Computed values

| crystal | system | theory | remark | result |
|---|---|---|---|---|
| amorphous SiO2 with 4.1 OH per nm² | etch step (*O)2SiF2 + HCl(g) + H2O(g) → (*O)SiClF2 + *OH + H2O(g) (HCl breaking the Si-O back bond, with H2O as the proton's relay; once the site has reacted with 1 HF), at a site where one Si atom starts bonded to F at 1.57, F at 1.58, O at 1.59, O at 1.61 Å, 1.45 nm² cell | transition-state theory on rev-vdW-DF2//r²SCAN+rVV10 | r2SCAN+rVV10 missed its lab check on barriers; one patch of a glass that a learned potential made; one site of one small amorphous model; the products lie above the transition state; the surface is metastable, as it has a lower form | log10 of the rate constant of crossing the barrier in s⁻¹ (from the adsorbed state, 25 °C) -5.4; log10 of the rate constant of crossing the barrier in s⁻¹ (from the adsorbed state, 250 °C) 1.7; log10 of the rate constant of crossing the barrier in s⁻¹ (from the adsorbed state, 600 °C) 5.5 |
| otherwise Cl-covered Si(001)-2×1 | reaction SiH2Br2(g) → SiH2Br* + Br* (dissociative adsorption) at the two atoms of one dimer (bare Si and bare Si), 2.36 nm² cell | transition-state theory on HSE06-D3(BJ)//r²SCAN+rVV10 with a ωB97M-V cluster correction | r2SCAN+rVV10 missed its lab check on barriers | log10 of the rate constant of crossing the barrier in s⁻¹ (from the adsorbed state, 1000 °C) 11.3 |